Q: What does rev-vdW-DF2 give for CHCCHCCCH adsorbed on Ru(10-11)?
A: The net Bader charge of the adsorbate is -1.23 e, the work-function difference between the surface with and without the adsorbate, one adsorbate per 0.93 nm² is -0.59 eV and the top harmonic vibrational frequency of the adsorbed species is 3020 1/cm.

Q: What does PBE0-D3(BJ)/SMD//B3LYP-D4 give for the aqueous cleavage of the Ga-O bond of Ga(OH)2(H2O)-OSi(OH)3 (a cluster model of a silicate of Ga) by water (neat H₂O, hydrolytic route, 3 added explicit H₂O) (remark: this method missed its lab check; the change with temperature is unreliable; rough, as its top isn't a saddle; the metal has fewer neighbors than in many solids, so may react far more easily than its film; the metal may hold too few waters; ωB97M-V's barriers on metals are below measured ones; forms with a further bridge, which can be much lower, were left out)?
A: The log10 k (Eyring, per bond, k in s⁻¹, 80 °C, pure water) is 8.0 and the log10 k (Eyring, per bond, k in s⁻¹, 160 °C, pure water) is 8.8.